First-principles data

At the DFT (PBEsol) level, the band of the antisymmetric C-H stretch of CH3 bonded to C (4 modes per cell) at the reacting site after the step O-SiMe3* + AlMe2(OiPr) → O-AlMe(OiPr)* + SiMe4 (earlier: SiMe3(NMe2) binds at O-H and loses NMe2 as HNMe2) on Q³ α-cristobalite SiO2(101) surface (4.9 SiOH nm⁻²) (cell covering 1.6 square nanometres) (remark: the product may have lower forms) shows a mean length of the stretching bonds of 1.103 Å.